formula & space group & case & method & DOS within ~0.2 eV of EF [states/eV per atom] \\
\hline
Bi2Al2In3 & C2/m, #12 & keeping the In3Ga2Bi2 lattice & GGA-PBEsol & 0.414 \\